Computed values

Task: estimate the DFT (r2SCAN) result for Ba2Au4GeSi3 (P-4m2).
Answer: avg. Bader vol. (Ba) 24.1 Å³, avg. Bader vol. (Au) 24.5 Å³, avg. Bader vol. (Ge) 18.2 Å³ and avg. Bader vol. (Si) 17.3 Å³

Q: What does r²SCAN+rVV10 give for C10H15AuClOP (P-1, No. 2)?
A: The avg. Bader vol. (Au) is 29.5 Å³, the avg. Bader vol. (H) is 6.4 Å³, the avg. Bader vol. (C) is 10.6 Å³, the avg. Bader vol. (P) is 8.3 Å³, the avg. Bader vol. (O) is 17.1 Å³ and the avg. Bader vol. (Cl) is 29.3 Å³.

Task: estimate the r²SCAN+rVV10 result for SrSn2S3 (P21/c).
Answer: avg. Bader vol. (Sr) 19.0 Å³, avg. Bader vol. (Sn) 24.2 Å³ and avg. Bader vol. (S) 29.3 Å³

Q: What does DFT (r2SCAN) give for ThOs2 (Fd-3m, No. 227)?
A: The avg. Bader vol. (Th) is 19.4 Å³ and the avg. Bader vol. (Os) is 18.8 Å³.

Q: What does r²SCAN+U give for Ba2Ni3F10 (C2/m)?
A: The avg. Bader vol. (Ba) is 22.6 Å³, the avg. Bader vol. (Ni) is 8.7 Å³ and the avg. Bader vol. (F) is 12.9 Å³.

Q: What does r²SCAN+rVV10 give for C24H22N8O8Zn (P-1, No. 2)?
A: The avg. Bader vol. (Zn) is 9.1 Å³, the avg. Bader vol. (C) is 10.0 Å³, the avg. Bader vol. (O) is 15.6 Å³, the avg. Bader vol. (N) is 11.9 Å³ and the avg. Bader vol. (H) is 5.1 Å³.

Q: What does r²SCAN+U+rVV10 give for SrPbMnCl6 (P-31c, No. 163)?
A: The avg. Bader vol. (Sr) is 18.9 Å³, the avg. Bader vol. (Pb) is 24.6 Å³, the avg. Bader vol. (Mn) is 11.3 Å³ and the avg. Bader vol. (Cl) is 32.9 Å³.

Task: estimate the DFT (r2SCAN) result for ScMgNi4 (F-43m, No. 216).
Answer: avg. Bader vol. (Sc) 10.7 Å³, avg. Bader vol. (Mg) 5.7 Å³ and avg. Bader vol. (Ni) 15.5 Å³

Task: estimate the DFT (r2SCAN) result for Pd2Cu3Ag2 (C2/m).
Answer: avg. Bader vol. (Pd) 16.3 Å³, avg. Bader vol. (Cu) 11.8 Å³ and avg. Bader vol. (Ag) 15.5 Å³

Q: What does r²SCAN+rVV10 give for Y5AuTe4 (I4/m, No. 87)?
A: The avg. Bader vol. (Y) is 16.8 Å³, the avg. Bader vol. (Au) is 40.2 Å³ and the avg. Bader vol. (Te) is 40.3 Å³.

Q: What does DFT (r2SCAN) give for CaY2PtO6 (P21/c)?
A: The avg. Bader vol. (Ca) is 10.7 Å³, the avg. Bader vol. (Y) is 12.7 Å³, the avg. Bader vol. (Pt) is 12.3 Å³ and the avg. Bader vol. (O) is 13.0 Å³.

Q: What does DFT (r2SCAN) give for Sr2Pd6PTe (Pmmn, No. 59)?
A: The avg. Bader vol. (Sr) is 18.9 Å³, the avg. Bader vol. (Pd) is 21.7 Å³, the avg. Bader vol. (P) is 14.9 Å³ and the avg. Bader vol. (Te) is 26.8 Å³.